Calculated properties

formula, symmetry, method, remark, result
Sn2Pd5Mn3, "R-3m, no. 166", r2SCAN, -, crystallographic density D_x 9.66 g/cm^3; energy above the convex hull of competing phases 17 meV/atom; energy of cohesion 4.19 eV/atom; DOS at the Fermi level 0.41 per eV per atom
MoHfP(11-20), "P-62m, no. 189", r²SCAN+rVV10, -, surface energy per unit area 2.9 J/m^2
Fe3MnTi2(10-10), "P63/mmc, no. 194", r2SCAN, -, work function φ 4.0 eV
VTi3C4, "Pm-3m, no. 221", PBEsol+DMFT at 600 K with a fixed double counting, -, "smaller of the magnetic-ion shares of the valence and conduction band edge states in DMFT, taken as 0 when no gap exists or a wide band sets it 0.00 %"
Mg2VO3, Immm, r²SCAN+U, -, highest magnetic moment on any atom 2.18 μ_B; magnetization 0.00 T; ferromagnetic stabilization energy relative to the lowest competing magnetic order -172.8 meV per magnetic atom
Al2SrSb2O7(10-11), "R-3, no. 148", r2SCAN, perhaps lowered by a distortion, surface energy per unit area 1.0 J/m^2
KSbO3-type Ir3Bi3O11, -, r2SCAN, -, shear modulus 60 GPa; Young's modulus E 159 GPa
GaCu2S3, "Cc, no. 9", HSE06, -, computed electronic band gap 0.0 eV
Bi2TbLi3, "P-3m1, no. 164", r2SCAN, -, crystallographic density D_x 7.28 g/cm^3; DOS at the Fermi level 0.02 per eV per atom
ScO2H, "R-3m, no. 166", r2SCAN, -, computed electronic band gap 4.5 eV
AlInCdTe4, "I-4, no. 82", r2SCAN, -, crystallographic density D_x 5.26 g/cm^3; energy above the convex hull of competing phases -2 meV/atom; energy of cohesion 2.86 eV/atom
CrSr3S5, "P63/mcm, no. 193", r2SCAN, -, computed electronic band gap 0.0 eV